- α-quartz SiO2 (No. 154), substitutional Al on the Si site adjacent to a F interstitial defect (Al(Si)–F(i)), charge +1, spin 1/2, about C1 symmetry, nucleus: O with 1 Si at 1.66 Å and 1 Al at 1.74 Å, with the most spin: hybrid DFT (HSE06) (remark: a lower, rearranged state exists; HSE06, which gave the structure, may spread the hole too far) isotropic hyperfine parameter a for ¹⁷O -34.9 MHz, anisotropic ¹⁷O hyperfine coupling constant b (A∥ = a + 2b) -85.3 MHz, net spin within the atom's Voronoi cell 0.536 electrons, N_s↑ − N_s↓ in the atom's PAW sphere 0.008 electrons, l = 1 component of the spin population in the atom's PAW sphere 0.448 electrons
- monoclinic Ga2O3, substitutional Cu on the Ga site (CuGa), charge 0, spin 1, on the Ga site with 6 O at a mean 2.00 Å, about Cs symmetry, nucleus: O with 2 Ga at 1.83 Å and 1 Cu at 1.94 Å, 1.94 Å from the atom with the most spin: r2SCAN on HSE06 geometries (remark: in a test radical the isotropic part was over 25% off the all-electron value) isotropic hyperfine parameter a for ¹⁷O -40.3 MHz, anisotropic ¹⁷O hyperfine coupling constant b (A∥ = a + 2b) -9.82 MHz
- monoclinic HfO2 (P21/c), interstitial Ta, charge +2, spin 1/2, about C1 symmetry, nucleus: O with 4 Hf at 2.13 to 2.25 Å, 3.37 Å from the atom with the most spin: hybrid DFT (HSE06) isotropic hyperfine parameter a for ¹⁷O -10.8 MHz, anisotropic ¹⁷O hyperfine coupling constant b (A∥ = a + 2b) -2.53 MHz, eQV_zz/h at the ¹⁷O nucleus -0.93 MHz, η 0.12, net spin within the atom's Voronoi cell 0.035 electrons, N_s↑ − N_s↓ in the atom's PAW sphere 0.001 electrons
- monoclinic ZrO2 (No. 14), substitutional C on the O site (CO), charge +3, spin 1/2, on the O site with 3 Zr at a mean 2.09 Å, about C1 symmetry, nucleus: O with 1 C at 1.38 Å and 2 Zr at 2.21 to 2.23 Å, 1.38 Å from the atom with the most spin: hybrid DFT (HSE06) isotropic hyperfine parameter a for ¹⁷O -11.5 MHz, anisotropic ¹⁷O hyperfine coupling constant b (A∥ = a + 2b) -18.7 MHz, eQV_zz/h at the ¹⁷O nucleus -7.22 MHz, η 0.58, net spin within the atom's Voronoi cell 0.107 electrons, N_s↑ − N_s↓ in the atom's PAW sphere 0.002 electrons